First-principles data

wurtzite Al0.75Sc0.25N with Ga on 33.3% of the cation sites, stress-free, one quasi-random Al20Ga16Sc12N48 cell, single domain; DFT-PBEsol (remark: not checked against measurements); piezoelectric constant e33: 1.86 C/m²; piezoelectric constant e31: -0.63 C/m²; piezoelectric constant e15: -0.29 C/m²; piezoelectric constant e31,f of a clamped film: -1.55 C/m²
gaseous ReO3Cl, name: chlorotrioxorhenium; ωB97M-V//ωB97X-D3(BJ); O 2p share of the orbital emptied by vertical ionization: 96 %; root-mean-square radius of the orbital emptied by vertical ionization: 1.6 Å
bond-breaking step that turns adsorbed CH₃CCH₂ into adsorbed CH₃CCH plus hydrogen adatom on Ni/Si-terminated NiSi(111); rev-vdW-DF2; C-H distance in the transition state (breaking bond): 2.00 Å; magnitude of the transition state's imaginary frequency (rigid slab): 445 cm-1; net Bader charge on the adsorbate in the transition state: -1.90 e; zero-point correction to the forward barrier: -0.17 eV
low-density amorphous InGaZnO₄ (5.24 g/cm³), O atom (bonded to 2 Ga and 1 Zn at 1.84 to 1.97 Å), defect-free, melt-quenched sample 2; HSE06 on r2SCAN geometries (remark: such values missed their lab check; a learned potential made the glass); quadrupole coupling C_Q of ¹⁷O: 4.55 MHz